When ScIn3Se6 [R3] is calculated with SevenNet-l3i5 (machine-learned potential), the incompressibility is 55 GPa.
We ran DFT (PBEsol) on CsIrSe2 [R3m] and found that its average electron effective mass is 0.39 mₑ.